Relaxed structures from a DFT study of Ca on Ga's site in Ga2O3 (C2/m)

They can include metastable forms and reference structures, such as a clean host or a free molecule. Learned potentials proposed many of the starting structures, and made any amorphous part.

A periodic cell (CaGa67O102, net moment 1 μB), relaxed in HSE06:
170
Lattice="-3.3507 -4.5598 -11.2842 -1.3888 -12.1593 5.641 -10.8679 6.0797 -5.6454" pbc="T T T"
Ga -13.526 1.511 -15.264
O -13.044 -4.567 -13.498
O -13.06 -1.518 -13.493
O -13.044 1.527 -13.496
Ga -10.168 -0.006 -12.954
Ga -10.177 -3.05 -12.948
O -9.179 -4.566 -12.671
O -9.194 -1.53 -12.647
Ga -13.392 -6.085 -12.344
Ga -13.39 -3.043 -12.341
Ga -13.391 0.008 -12.337
O -11.509 -6.094 -11.658
O -11.523 -3.035 -11.658
O -11.509 0.003 -11.654
O -5.383 -4.561 -11.648
O -13.568 -7.606 -10.941
O -7.431 -6.085 -10.945
O -13.569 -4.559 -10.943
O -7.441 -3.054 -10.911
O -13.571 -1.512 -10.932
Ga -11.724 -10.665 -10.265
Ga -11.694 -4.54 -10.258
Ga -11.697 -7.593 -10.239
Ga -5.557 -6.084 -10.222
Ga -5.534 -3.043 -10.239
Ga -11.693 -1.512 -10.239
Ga -11.694 1.524 -10.233
O -9.797 -4.527 -9.969
Ga -8.851 -9.153 -9.865
O -3.643 -6.092 -9.909
O -9.788 -1.518 -9.911
O -9.784 1.51 -9.923
O -9.762 -7.586 -9.835
Ga -8.772 -6.016 -9.654
Ga -8.792 -3.032 -9.614
Ga -8.808 -0.006 -9.595
O -12.035 -12.172 -9.081
O -12.071 -9.149 -9.134
O -12.078 -6.051 -9.128
O -5.846 -4.551 -9.093
O -12.046 -3.027 -9.085
O -5.873 -1.53 -9.069
O -12.034 0.007 -9.078
O -12.009 3.053 -9.077
O -5.916 -7.615 -9.046
O -8.283 -9.431 -8.065
O -8.2 -5.824 -7.966
O -8.356 -12.216 -7.811
O -8.338 -2.974 -7.846
O -8.329 0.019 -7.835
Ga -5.44 -13.682 -7.301
Ga -5.413 -10.651 -7.294
Ga -11.683 -9.145 -7.346
Ga -5.374 -7.594 -7.274
Ga -11.665 -6.047 -7.342
Ga -5.449 -4.554 -7.309
Ga -11.58 -3.029 -7.31
Ga -5.437 -1.519 -7.293
Ga -11.575 0.008 -7.304
Ga -11.562 3.044 -7.302
O -10.569 -10.614 -7.061
O -10.808 -7.605 -7.11
O -4.436 -12.171 -7.025
O -4.418 -9.139 -7.028
O -4.424 -6.054 -7.028
O -10.609 -4.561 -7.038
O -4.447 -3.037 -7.013
O -10.594 -1.509 -7.01
O -10.583 1.522 -7.01
O -10.577 4.561 -7.02
Ga -8.67 -13.736 -6.669
Ca -8.696 -7.566 -6.744
Ga -8.67 -4.506 -6.695
Ga -2.554 -3.042 -6.677
Ga -8.678 -1.493 -6.675
Ga -8.668 1.531 -6.68
Ga -8.691 -10.781 -6.555
O -6.77 -13.69 -5.992
O -6.766 -10.672 -6.018
O -12.942 -9.148 -5.985
O -12.94 -6.051 -5.984
O -6.754 -4.515 -5.995
O -6.774 -1.5 -5.998
O -6.774 1.525 -6.002
O -6.613 -7.622 -5.908
O -2.707 -4.565 -5.281
O -8.839 -2.993 -5.284
O -2.698 -1.517 -5.277
O -8.832 0.011 -5.276
O -8.831 3.034 -5.282
O -8.833 -12.224 -5.234
O -8.804 -9.307 -5.232
O -8.804 -5.903 -5.211
Ga -6.906 -12.179 -4.568
Ga -6.915 -9.123 -4.586
Ga -13.049 -7.593 -4.602
Ga -6.934 -6.072 -4.594
Ga -6.934 -3.032 -4.607
Ga -6.938 -0.001 -4.594
Ga -6.944 3.032 -4.598
O -5.011 -15.199 -4.273
O -4.999 -12.171 -4.269
O -11.117 -7.594 -4.305
O -11.183 -4.538 -4.265
O -5.021 -3.026 -4.26
O -11.181 -1.505 -4.259
O -5.028 0.004 -4.267
O -11.16 1.52 -4.262
O -5.004 -9.141 -4.24
O -5.024 -6.074 -4.239
Ga -4.017 -13.691 -3.971
Ga -4.012 -10.652 -3.967
Ga -10.166 -9.139 -3.985
Ga -4.044 -7.602 -3.987
Ga -10.166 -6.044 -3.981
Ga -4.045 -4.553 -3.989
Ga -10.182 -3.028 -3.992
Ga -4.034 -1.511 -3.985
Ga -10.169 0 -3.98
Ga -10.163 3.037 -3.982
O -7.231 -10.659 -3.428
O -7.307 -7.602 -3.428
O -7.248 -4.535 -3.436
O -7.274 -1.52 -3.438
O -7.284 1.516 -3.437
O -3.563 -13.683 -2.195
O -3.573 -10.646 -2.188
O -9.726 -9.122 -2.207
O -3.582 -7.604 -2.205
O -9.719 -6.071 -2.204
O -3.56 -4.555 -2.222
O -9.709 -3.041 -2.22
O -3.565 -1.52 -2.216
O -3.577 1.499 -2.201
Ga -6.828 -7.592 -1.661
Ga -6.825 -4.552 -1.677
Ga -6.818 -1.526 -1.668
Ga -6.814 -10.637 -1.65
O -5.832 -12.162 -1.361
O -5.837 -9.109 -1.36
O -5.833 -6.07 -1.366
O -11.967 -4.558 -1.379
O -5.828 -3.042 -1.332
Ga -10.06 -7.598 -1.064
Ga -3.911 -6.083 -1.08
Ga -10.056 -4.554 -1.057
Ga -3.901 -3.033 -1.079
Ga -3.935 -12.162 -1.029
Ga -3.931 -9.119 -1.04
Ga -3.916 -0.015 -1.046
O -2.051 -9.102 -0.357
O -8.179 -7.607 -0.373
O -2.042 -6.073 -0.352
O -8.155 -4.554 -0.37
O -2.03 -3.04 -0.349
O -10.237 -6.095 0.345
O -4.071 -4.555 0.305
O -4.104 -10.622 0.374
O -4.101 -7.581 0.379
Ga -2.221 -7.594 1.048
Ga -2.218 -10.63 1.056
Ga -2.191 -4.551 1.051
O -6.463 -6.12 1.329
O -6.426 -9.119 1.385
Ga -5.438 -10.636 1.67
Ga -5.431 -7.608 1.692
O -2.536 -12.162 2.207
O -2.566 -9.106 2.214
O -2.582 -6.054 2.224
Ga -2.085 -12.158 3.981

A periodic cell (CaGa67O102, charge +1, net moment 2 μB), relaxed in HSE06:
170
Lattice="-3.3507 -4.5598 -11.2842 -1.3888 -12.1593 5.641 -10.8679 6.0797 -5.6454" pbc="T T T"
Ga -13.517 -1.517 -15.253
Ga -13.508 1.519 -15.269
O -13.058 -4.564 -13.494
O -13.033 -1.535 -13.487
O -13.054 1.523 -13.497
Ga -10.182 -0.017 -12.952
Ga -10.171 -3.051 -12.946
O -9.183 -1.531 -12.672
O -9.19 -4.567 -12.576
Ga -13.415 -6.074 -12.338
Ga -13.393 -3.049 -12.33
Ga -13.375 -0.005 -12.34
O -11.52 0 -11.653
O -11.503 -6.076 -11.64
O -5.378 -4.555 -11.634
O -11.498 -3.07 -11.629
O -7.418 -6.071 -10.984
O -13.577 -7.598 -10.939
O -13.563 -4.569 -10.922
O -7.433 -3.051 -10.948
O -13.552 -1.539 -10.921
Ga -11.714 -7.625 -10.265
Ga -11.688 -10.647 -10.249
Ga -5.538 -6.065 -10.232
Ga -11.688 -4.558 -10.248
Ga -5.553 -3.042 -10.223
Ga -11.687 -1.505 -10.245
Ga -11.692 1.523 -10.236
O -9.812 -7.644 -9.959
O -9.796 -1.491 -9.967
Ga -8.834 -6.129 -9.861
O -3.64 -6.079 -9.895
O -9.791 1.519 -9.913
O -9.756 -4.565 -9.7
Ga -8.765 -2.973 -9.66
Ga -8.785 -9.136 -9.598
Ga -8.791 0.008 -9.613
O -12.037 -12.159 -9.084
O -12.036 -9.127 -9.086
O -12.029 -6.085 -9.096
O -12.027 -3.045 -9.083
O -5.848 -1.514 -9.095
O -12.042 0.006 -9.077
O -12.031 3.046 -9.075
O -5.945 -7.563 -9.05
O -5.908 -4.569 -9.044
O -8.223 -6.427 -8.079
O -8.203 -2.764 -7.971
O -8.315 -12.189 -7.849
O -8.358 -9.19 -7.818
O -8.345 0.073 -7.843
Ga -5.436 -13.673 -7.294
Ga -5.443 -10.638 -7.292
Ga -11.555 -9.141 -7.317
Ga -5.404 -7.611 -7.287
Ga -11.724 -6.164 -7.314
Ga -5.343 -4.556 -7.279
Ga -11.712 -2.947 -7.302
Ga -5.455 -1.518 -7.311
Ga -11.581 0.027 -7.301
Ga -11.578 3.053 -7.298
O -10.568 -7.58 -7.061
O -4.451 -12.154 -7.015
O -10.582 -10.66 -7.009
O -4.431 -9.132 -7.017
O -4.399 -6.105 -7.023
O -4.412 -3.007 -7.031
O -10.613 -1.513 -7.022
O -10.596 1.54 -7.001
O -10.584 4.567 -7.012
O -10.858 -4.563 -6.851
Ca -8.618 -4.538 -6.809
Ga -8.659 -13.697 -6.69
Ga -8.669 -10.706 -6.67
Ga -2.514 -3.031 -6.695
Ga -8.662 -1.456 -6.694
Ga -8.682 1.554 -6.673
Ga -8.671 -7.755 -6.573
O -6.774 -13.686 -6.008
O -6.774 -10.654 -5.989
O -12.895 -9.111 -6.015
O -6.755 -7.641 -6.013
O -12.972 -6.103 -5.979
O -6.753 -1.477 -5.991
O -6.786 1.541 -5.993
O -6.593 -4.584 -5.918
O -8.832 -12.179 -5.271
O -8.788 -6.258 -5.275
O -2.695 -4.553 -5.286
O -2.709 -1.52 -5.278
O -8.846 0.041 -5.277
O -8.838 3.053 -5.275
O -8.835 -9.183 -5.241
O -8.789 -2.885 -5.245
Ga -6.927 -12.162 -4.595
Ga -6.912 -9.14 -4.565
Ga -13.089 -7.603 -4.585
Ga -6.9 -6.086 -4.595
Ga -6.922 -3.036 -4.599
Ga -6.949 0.003 -4.6
Ga -6.956 3.039 -4.591
O -11.077 -4.554 -4.537
O -5.024 -15.209 -4.284
O -5.016 -12.16 -4.27
O -5.005 -9.131 -4.26
O -11.17 -7.61 -4.303
O -11.183 -1.496 -4.273
O -4.997 -6.103 -4.239
O -5.02 -3.039 -4.238
O -5.041 0.004 -4.249
O -11.188 1.542 -4.246
Ga -4.048 -13.685 -3.98
Ga -4.026 -10.65 -3.965
Ga -10.198 -9.132 -3.961
Ga -4.013 -7.615 -3.963
Ga -10.129 -6.129 -4.025
Ga -4.035 -4.565 -3.985
Ga -10.131 -2.972 -4.011
Ga -4.05 -1.515 -3.989
Ga -10.188 0.022 -3.982
O -7.274 -10.65 -3.429
O -7.248 -7.611 -3.435
O -7.308 -4.566 -3.439
O -7.265 -1.507 -3.432
O -7.282 1.515 -3.429
O -3.554 -13.664 -2.213
O -3.573 -10.64 -2.186
O -9.723 -9.094 -2.2
O -3.563 -7.611 -2.184
O -9.755 -6.062 -2.246
O -3.573 -4.565 -2.203
O -9.745 -3.041 -2.23
O -3.556 -1.512 -2.224
O -3.572 1.516 -2.22
Ga -6.847 -10.637 -1.652
Ga -6.827 -7.59 -1.657
Ga -6.823 -4.553 -1.672
Ga -6.824 -1.517 -1.676
O -5.853 -12.154 -1.371
O -5.854 -9.118 -1.365
O -5.836 -6.071 -1.367
O -11.953 -4.55 -1.413
O -5.83 -3.033 -1.37
Ga -10.063 -7.583 -1.051
Ga -10.056 -4.557 -1.065
Ga -3.908 -3.043 -1.083
Ga -3.901 0.005 -1.079
Ga -3.973 -12.166 -1.042
Ga -3.971 -9.115 -1.031
Ga -3.932 -6.077 -1.039
O -8.179 -7.581 -0.374
O -8.182 -4.561 -0.388
O -2.107 -9.092 -0.326
O -2.053 -6.066 -0.35
O -2.043 -3.03 -0.344
O -10.224 -6.075 0.341
O -4.124 -10.635 0.37
O -4.113 -7.584 0.38
O -4.101 -4.541 0.379
Ga -2.265 -10.631 1.033
Ga -2.229 -7.578 1.067
Ga -2.226 -4.55 1.052
O -6.439 -9.111 1.371
O -6.436 -6.08 1.377
Ga -5.465 -10.63 1.663
Ga -5.453 -7.597 1.67
O -2.492 -12.133 2.205
O -2.501 -9.131 2.205
O -2.566 -6.063 2.221
Ga -2.078 -12.149 3.991

A periodic cell (CaGa67O102, net moment 1 μB), relaxed in HSE06:
170
Lattice="-3.3507 -4.5598 -11.2842 -1.3888 -12.1593 5.641 -10.8679 6.0797 -5.6454" pbc="T T T"
Ga -13.513 1.516 -15.276
O -13.056 -4.57 -13.5
O -13.042 -1.537 -13.499
O -13.061 1.518 -13.502
Ga -10.175 -3.05 -12.959
Ga -10.186 -0.023 -12.961
O -9.185 -1.533 -12.68
O -9.188 -4.558 -12.601
Ga -13.406 -6.08 -12.34
Ga -13.401 -3.052 -12.338
Ga -13.394 -0.01 -12.348
O -11.507 -6.081 -11.652
O -11.528 -0.004 -11.664
O -5.38 -4.554 -11.636
O -11.503 -3.064 -11.646
O -13.567 -7.601 -10.94
O -7.432 -6.077 -10.945
O -13.554 -4.57 -10.927
O -7.431 -3.042 -10.947
O -13.558 -1.538 -10.928
Ga -11.69 -10.649 -10.254
Ga -11.688 -7.624 -10.265
Ga -11.662 -4.566 -10.258
Ga -11.689 -1.508 -10.259
Ga -5.552 -6.081 -10.223
Ga -5.547 -3.042 -10.227
Ga -11.694 1.522 -10.248
O -9.798 -7.638 -9.973
O -9.798 -1.491 -9.976
O -3.634 -6.079 -9.919
O -9.787 1.522 -9.926
Ga -8.775 -6.144 -9.664
O -9.757 -4.565 -9.75
Ga -8.777 -2.986 -9.666
Ga -8.787 -9.132 -9.621
Ga -8.792 0.007 -9.625
O -12.041 -12.166 -9.093
O -12.043 -9.133 -9.093
O -5.843 -7.614 -9.093
O -12.03 -6.087 -9.101
O -5.879 -4.56 -9.056
O -12.03 -3.045 -9.096
O -5.839 -1.508 -9.102
O -12.039 0.004 -9.088
O -12.043 3.042 -9.086
O -8.203 -6.359 -7.977
O -8.202 -2.769 -7.979
O -8.319 -12.183 -7.85
O -8.344 0.067 -7.854
O -8.344 -9.194 -7.849
Ga -5.431 -13.675 -7.298
Ga -5.435 -10.64 -7.301
Ga -11.569 -9.154 -7.319
Ga -5.434 -7.612 -7.311
Ga -11.714 -6.182 -7.32
Ga -5.367 -4.563 -7.28
Ga -11.714 -2.947 -7.316
Ga -5.45 -1.519 -7.317
Ga -11.574 0.025 -7.313
Ga -11.58 3.051 -7.313
O -4.444 -12.159 -7.018
O -10.588 -10.669 -7.021
O -4.434 -9.131 -7.02
O -10.61 -7.612 -7.034
O -4.416 -6.109 -7.029
O -4.418 -3.014 -7.037
O -10.61 -1.517 -7.031
O -10.59 1.539 -7.024
O -10.586 4.564 -7.025
O -10.866 -4.565 -6.866
Ca -8.616 -4.564 -6.812
Ga -8.659 -13.692 -6.692
Ga -8.671 -10.677 -6.678
Ga -8.65 -7.661 -6.698
Ga -2.527 -3.039 -6.695
Ga -8.655 -1.467 -6.701
Ga -8.677 1.553 -6.691
O -6.77 -13.683 -6.014
O -6.768 -10.662 -6.002
O -12.913 -9.126 -6.016
O -6.738 -7.657 -5.995
O -12.972 -6.105 -5.984
O -6.746 -1.475 -5.998
O -6.782 1.542 -6.008
O -6.585 -4.566 -5.897
O -8.831 -12.176 -5.279
O -8.831 -9.163 -5.286
O -2.706 -4.562 -5.29
O -2.714 -1.519 -5.277
O -8.833 0.033 -5.291
O -8.838 3.05 -5.29
O -8.783 -6.253 -5.242
O -8.785 -2.876 -5.239
Ga -6.923 -12.156 -4.607
Ga -6.923 -9.123 -4.599
Ga -13.09 -7.607 -4.591
Ga -6.914 -6.091 -4.597
Ga -6.92 -3.04 -4.595
Ga -6.941 -0.003 -4.607
Ga -6.954 3.037 -4.606
O -11.083 -4.56 -4.536
O -5.013 -15.203 -4.293
O -5.007 -12.159 -4.274
O -5.006 -9.136 -4.257
O -11.18 -7.612 -4.288
O -11.175 -1.508 -4.28
O -5.033 0.007 -4.259
O -11.155 1.516 -4.282
O -5.004 -6.102 -4.233
O -5.015 -3.033 -4.236
Ga -4.036 -13.683 -3.983
Ga -4.017 -10.648 -3.97
Ga -10.177 -9.127 -3.998
Ga -4.023 -7.616 -3.971
Ga -10.131 -6.133 -4.023
Ga -4.041 -4.564 -3.983
Ga -10.13 -2.989 -4.015
Ga -4.046 -1.512 -3.975
Ga -10.168 0.003 -3.991
Ga -10.175 3.037 -3.983
O -7.275 -10.642 -3.446
O -7.247 -7.617 -3.429
O -7.308 -4.565 -3.432
O -7.251 -1.506 -3.427
O -7.283 1.514 -3.444
O -3.557 -13.668 -2.211
O -3.571 -10.641 -2.188
O -9.722 -9.097 -2.222
O -3.563 -7.612 -2.191
O -9.757 -6.064 -2.241
O -3.574 -4.562 -2.205
O -9.747 -3.049 -2.233
O -3.565 -1.508 -2.208
O -3.574 1.514 -2.213
Ga -6.844 -10.636 -1.671
Ga -6.824 -7.594 -1.66
Ga -6.819 -4.559 -1.672
Ga -6.806 -1.521 -1.663
O -5.85 -12.152 -1.382
O -5.85 -9.122 -1.363
O -5.833 -6.077 -1.366
O -11.955 -4.557 -1.417
O -5.824 -3.043 -1.381
Ga -10.065 -7.59 -1.064
Ga -10.055 -4.561 -1.062
Ga -3.914 -3.039 -1.057
Ga -3.971 -12.166 -1.042
Ga -3.969 -9.115 -1.034
Ga -3.927 -6.074 -1.044
Ga -3.913 0 -1.047
O -8.179 -7.588 -0.38
O -2.044 -6.075 -0.362
O -8.179 -4.567 -0.389
O -2.041 -3.036 -0.367
O -2.103 -9.093 -0.333
O -10.224 -6.08 0.337
O -4.12 -10.634 0.37
O -4.109 -7.589 0.377
O -4.09 -4.557 0.368
Ga -2.257 -10.638 1.029
Ga -2.199 -4.563 1.041
Ga -2.221 -7.586 1.06
O -6.436 -9.112 1.369
O -6.438 -6.085 1.365
Ga -5.458 -10.63 1.669
Ga -5.45 -7.595 1.669
O -2.502 -12.138 2.202
O -2.499 -9.137 2.201
O -2.547 -6.078 2.211
Ga -2.087 -12.153 3.989

A periodic cell (CaGa67O102, charge -1), relaxed in HSE06:
170
Lattice="-3.3507 -4.5598 -11.2842 -1.3888 -12.1593 5.641 -10.8679 6.0797 -5.6454" pbc="T T T"
Ga -13.515 1.516 -15.266
O -13.055 -4.569 -13.505
O -13.071 -1.523 -13.497
O -13.052 1.524 -13.492
Ga -10.185 -3.053 -12.954
Ga -10.184 -0.013 -12.954
O -9.185 -4.566 -12.677
O -9.204 -1.536 -12.657
Ga -13.403 -6.088 -12.346
Ga -13.411 -3.048 -12.346
Ga -13.407 0.002 -12.336
O -11.513 -6.091 -11.667
O -5.382 -4.558 -11.653
O -11.533 -3.038 -11.666
O -11.529 -0.01 -11.654
O -13.562 -7.605 -10.942
O -7.432 -6.076 -10.944
O -13.577 -4.559 -10.945
O -7.444 -3.051 -10.916
O -13.584 -1.52 -10.934
Ga -11.698 -10.662 -10.261
Ga -11.698 -4.545 -10.267
Ga -11.67 -7.603 -10.241
Ga -5.551 -6.079 -10.225
Ga -5.532 -3.034 -10.249
Ga -11.697 -1.513 -10.249
Ga -11.698 1.522 -10.238
O -9.8 -4.53 -9.976
O -3.633 -6.083 -9.919
O -9.787 -1.515 -9.922
O -9.795 1.509 -9.909
O -9.751 -7.601 -9.849
Ga -8.784 -9.171 -9.654
Ga -8.785 -6.031 -9.658
Ga -8.795 -3.034 -9.622
Ga -8.789 -0.001 -9.633
O -12.045 -12.177 -9.086
O -12.074 -9.149 -9.132
O -5.884 -7.598 -9.06
O -12.074 -6.055 -9.134
O -5.838 -4.542 -9.099
O -12.044 -3.029 -9.093
O -5.878 -1.521 -9.084
O -12.047 0.003 -9.087
O -12.022 3.049 -9.078
O -8.195 -9.383 -7.971
O -8.195 -5.822 -7.976
O -8.341 -2.979 -7.854
O -8.333 0.017 -7.856
O -8.344 -12.224 -7.843
Ga -5.448 -10.65 -7.311
Ga -11.669 -9.154 -7.344
Ga -5.403 -7.6 -7.277
Ga -11.668 -6.049 -7.346
Ga -5.448 -4.555 -7.314
Ga -11.575 -3.032 -7.319
Ga -5.439 -1.517 -7.309
Ga -11.58 0.006 -7.316
Ga -11.571 3.041 -7.304
O -10.823 -7.601 -7.09
O -4.443 -12.168 -7.026
O -10.61 -10.639 -7.038
O -4.437 -9.141 -7.033
O -4.435 -6.06 -7.031
O -10.609 -4.563 -7.045
O -4.449 -3.034 -7.02
O -10.593 -1.509 -7.028
O -10.588 1.52 -7.02
O -10.58 4.557 -7.022
Ca -8.688 -7.602 -6.778
Ga -8.676 -13.707 -6.673
Ga -8.667 -10.684 -6.692
Ga -8.667 -4.519 -6.699
Ga -2.556 -3.042 -6.676
Ga -8.677 -1.494 -6.69
Ga -8.674 1.525 -6.693
O -6.768 -13.7 -6.003
O -6.749 -10.693 -5.991
O -12.948 -9.149 -5.986
O -12.945 -6.048 -5.986
O -6.751 -4.512 -5.998
O -6.774 -1.498 -6.011
O -6.778 1.519 -6.006
O -6.609 -7.603 -5.887
O -8.832 -12.203 -5.28
O -2.716 -4.564 -5.278
O -8.831 -3.001 -5.293
O -2.702 -1.515 -5.275
O -8.836 0.008 -5.288
O -8.835 3.031 -5.286
O -8.801 -9.299 -5.211
O -8.802 -5.904 -5.215
Ga -6.923 -12.161 -4.598
Ga -6.933 -9.127 -4.59
Ga -13.052 -7.599 -4.605
Ga -6.938 -6.078 -4.592
Ga -6.932 -3.04 -4.61
Ga -6.941 -0.003 -4.606
Ga -6.951 3.031 -4.601
O -5.005 -15.197 -4.275
O -5.004 -12.176 -4.262
O -11.126 -7.601 -4.294
O -11.178 -4.55 -4.27
O -5.02 -3.024 -4.266
O -11.155 -1.527 -4.288
O -5.031 0.004 -4.267
O -11.158 1.52 -4.282
O -5.015 -9.139 -4.233
O -5.023 -6.068 -4.235
Ga -4.011 -13.686 -3.975
Ga -4.027 -10.652 -3.973
Ga -10.163 -9.145 -3.988
Ga -4.054 -7.601 -3.983
Ga -10.161 -6.058 -3.988
Ga -4.046 -4.55 -3.974
Ga -10.168 -3.044 -3.998
Ga -4.035 -1.51 -3.977
Ga -10.18 -0.004 -3.989
Ga -10.171 3.036 -3.987
O -7.238 -10.662 -3.42
O -7.312 -7.602 -3.421
O -7.241 -4.537 -3.428
O -7.279 -1.521 -3.449
O -7.292 1.51 -3.444
O -3.566 -13.681 -2.194
O -3.576 -10.646 -2.193
O -9.73 -9.123 -2.205
O -3.586 -7.6 -2.205
O -9.723 -6.077 -2.207
O -3.572 -4.55 -2.205
O -9.71 -3.045 -2.223
O -3.572 -1.522 -2.208
O -3.586 1.505 -2.201
Ga -6.815 -10.639 -1.651
Ga -6.828 -7.596 -1.661
Ga -6.811 -4.554 -1.661
Ga -6.824 -1.525 -1.677
O -5.834 -12.163 -1.357
O -5.838 -9.114 -1.358
O -5.831 -6.08 -1.376
O -11.963 -4.562 -1.381
O -5.83 -3.033 -1.348
Ga -10.061 -7.6 -1.063
Ga -3.921 -6.078 -1.053
Ga -10.05 -4.558 -1.056
Ga -3.939 -12.16 -1.03
Ga -3.93 -9.115 -1.044
Ga -3.916 -3.038 -1.046
Ga -3.92 -0.009 -1.046
O -2.045 -9.11 -0.366
O -8.179 -7.611 -0.374
O -2.043 -6.079 -0.37
O -8.159 -4.556 -0.376
O -2.034 -3.037 -0.351
O -10.227 -6.095 0.343
O -4.085 -4.559 0.342
O -4.106 -10.624 0.373
O -4.095 -7.595 0.37
Ga -2.2 -7.607 1.037
Ga -2.214 -10.638 1.052
Ga -2.208 -4.56 1.06
O -6.45 -6.113 1.319
O -6.434 -9.124 1.373
Ga -5.441 -10.634 1.67
Ga -5.439 -7.606 1.67
O -2.539 -12.167 2.206
O -2.55 -9.12 2.205
O -2.495 -6.097 2.188
Ga -2.082 -12.16 3.978
Ga -2.084 -9.123 3.978
